Within PBEsol, undoped tetragonal ZrO2 (P42/nmc) with charge-uncompensated vacancies on 1.56% of O sites (pseudomorphic to the polar phase's (001) plane biaxially strained by -2%, adopting its own minimum-energy orientation, Zr32O63 cell) (remark: the same calculation in r2SCAN+rVV10 missed its lab check) is found to have an energy relative to the polar Pca21 film of 11.8 meV per formula unit.
Within ωB97M-V//ωB97X-D3(BJ), the reactant complex of the gas-phase oxidative addition Cu(hfac) + CH3OH → CuH(CH3O)(hfac) (singlet; hfac: hexafluoroacetylacetonate) (remark: not checked against measurements) is found to have an enthalpy at 298 K relative to the separated reactants of -88.3 kJ/mol.
the loss of one H atom from adsorbed NH3 to the Mo(321) surface, leaving NH2* and H*, at a C6H6 precoverage of 1.2 per nm² (A = 1.67 nm²) was studied in harmonic transition-state theory on rev-vdW-DF2 (remark: this method missed its lab check on clean surfaces' barriers; any barrier to entering the layer is left out), where its log10 of the reaction probability per collision from the gas (300 °C, if the layer doesn't block it) equals 0.0.
An In atom (bonded to 5 O; 3.90 Å from the defect) at an O vacancy with one H 2.6 Å away (charge -1; as H on metal; the missing O was bonded to 2 In and 1 Ga; the metals nearest to the vacant site are Ga at 1.6 Å, In at 1.9 Å, In at 2.0 Å, Ga at 3.6 Å and In at 3.7 Å) in amorphous indium-gallium oxide (1:1 In:Ga) was studied in HSE06 on r2SCAN geometries (remark: such values missed their lab check, which had only other elements; a learned potential made the glass; metals trap two of the electrons, and in HSE06 such forms are almost never as stable as charge +1), where its quadrupole coupling C_Q of ¹¹⁵In equals -165 MHz.
Within PBEsol on rescaled r2SCAN geometries, a freestanding 0.44-nm-thick (110)-oriented thin film of Os2Al3 (I4/mmm, #139) (2 atomic layers thick, [1-1-1] transport direction, T = 300 K) (remark: not checked against measurements) is found to have a ballistic conductance per width (Fermi level shifted by -0.2 eV) of 3.05 G₀/nm, a ballistic conductance per width (Fermi level shifted by -0.1 eV) of 2.98 G₀/nm, a ballistic conductance per width (Fermi level shifted by +0.1 eV) of 1.97 G₀/nm and a ballistic conductance per width (Fermi level shifted by +0.2 eV) of 1.63 G₀/nm.
Within HSE06, the point defect Bi_{La} in A-La2O3 (total spin moment of 0 μB in the 0 charge state and 1 μB in the -1 charge state, with a metastable structure in the 0 charge state) (remark: one charge is never the lowest (negative U); the host also self-traps holes; such energies were too low in their lab check) is found to have a vertical emission energy if radiative (hole capture at charge -1) of 2.57 eV.
an O vacancy with added S near the interface of amorphous SiO2 on amorphous InGaZnO4 (6.4 Å into the amorphous InGaZnO4 from interface 1) was studied in HISS (remark: one site in one model; a metastable level in HSE06; includes a wider rearrangement of the stack; an unsure charge correction; the same calculation in HSE06 missed its lab check), where its transition level above valence band of amorphous InGaZnO4 (+3/+2) equals 1.37 eV.
Within transition-state theory with Eckart tunneling on PW6B95-D3(BJ)//ωB97X-D3(BJ), the reaction of SiF4 with H2O2 to form SiF3OOH and HF in the gas phase (remark: the same calculation in ωB97M-V missed its lab check on rates) is found to have a log10 of the rate constant in cm³ molecule⁻¹ s⁻¹ (100 °C, high-pressure limit) of -29.7, a log10 of the rate constant in cm³ molecule⁻¹ s⁻¹ (200 °C, high-pressure limit) of -26.3, a log10 of the rate constant in cm³ molecule⁻¹ s⁻¹ (300 °C, high-pressure limit) of -24.0 and a log10 of the rate constant in cm³ molecule⁻¹ s⁻¹ (400 °C, high-pressure limit) of -22.4.
Within rev-vdW-DF2, the reaction SiClOCH(CH3)2* → CH3CH(CH3)O* + SiCl* on Si/Ti-terminated Ti5Si3(0001) (remark: this method missed its lab check; the program warned about an electronic state; the barrier may be too low, as DFT didn't follow the whole path) is found to have an activation barrier from the adsorbed reactant of 0.58 eV.
Within r2SCAN with semicore states, an O atom (bonded to 4 In at 2.08 to 2.39 Å) in amorphous In-Ga-Zn oxide (In:Ga:Zn = 10:1:1) (defect-free, quenched sample 5) (remark: such values missed their lab check; a learned potential made the glass; the sign means little, as η is near 1) is found to have a quadrupole coupling C_Q of ¹⁷O of -2.23 MHz.
Within RPBE//rev-vdW-DF2, the surface reaction Al(CH3CH(CH2)CH3)3(ads) → Al(CH3CH(CH2)CH3)2(ads) + CH3CH(CH2)CH3(ads) on RuAl(110) with mixed Al/Ru termination (remark: this method puts whole depositions too far uphill) is found to have a reaction energy (each species adsorbed separately) of -0.51 eV.
Within HSE06 ΔSCF, a Hf atom (bonded to 6 O at 2.02 to 2.23 Å; 5.7 Å from the defect's centre; 4.8 Å into the amorphous Hf0.5Zr0.5O2 from the SiO2/Hf0.5Zr0.5O2 interface nearest the channel's upper face) at interstitial H (charge +1; 1.4 Å into the amorphous Hf0.5Zr0.5O2 from the SiO2/Hf0.5Zr0.5O2 interface nearest the channel's lower face) in a stack of film of Hf0.5Zr0.5O2 on SiO2-covered Si(001) (remark: atoms' shifts narrowly missed their lab check; one small model of the interface; without the defect, a final state kept from drawing electrons into an empty level; a final state kept from drawing electrons into an empty level; the frozen core made Hf's shifts 21% too large in test molecules) is found to have a core-level Hf 4f binding-energy shift (relative to the same atom without the defect) of -0.03 eV.
Mo(NH)(PF3)3* → Mo(NH)(PF3)2* + PF3* on the Mo/N-terminated β-Mo2N(001) surface was studied in RPBE//rev-vdW-DF2 (remark: this method puts whole depositions too far uphill), where its reaction energy (each species adsorbed separately) equals 0.10 eV.
Within r2SCAN on r2SCAN+rVV10 geometries, a surface Ga atom (bonded to 3 O, and to N of the adsorbate; level with the adsorbate-free surface's top heavy atom; one of 2 alike) beside the adsorbed product of the step Hf(NMe2)4 → Hf(NMe2)3* + NMe2* on clean β-Ga2O3(010) surface (adsorbed at an areal density of 0.73/nm²) (remark: the surface is metastable, as it has a lower form; the product may have lower forms) is found to have a Bader charge of Ga (ground state) of 1.83 e, a Bader charge of Ga (with the core hole, counting its charge) of 2.19 e and a range of the initial-state Ga 2p3/2 shifts over the like atoms (highest less lowest) of 0.07 eV.
The point defect C_{i} in diamond-cubic Ge (at the measured lattice, charge +1, spin 1/2, about C2v symmetry, nucleus: C with 3 Ge at 1.86 to 1.95 Å, part of the defect and with the most spin) was studied in r2SCAN on HSE06 geometries (remark: in a test radical the isotropic part was over 25% off the all-electron value), where its isotropic ¹³C hyperfine coupling a equals 154 MHz and its axial ¹³C hyperfine coupling b (A∥ = a + 2b) equals 60.2 MHz.
Within rev-vdW-DF2, an ordered monolayer of the carboxylic acid C13H26O2 (R-COOH → RCOO* + H*, R = dodecyl, H* on a surface anion) on bare tetragonal SrTiO3(001), SrO-ended (remark: not checked against measurements; a small difference, which magnifies errors; at one density or more, includes a rearrangement of the surface) is found to have a reaction energy per added molecule (on going from 3.30 to 4.95 per nm², negative if favourable) of -2.4 eV.